DFT results

Q: What does r2SCAN+D3(BJ)-ATM give for monoclinic Ga4B2N4AsP (Cm, No. 8)?
A: The formation energy from the elements is -0.46 eV per atom.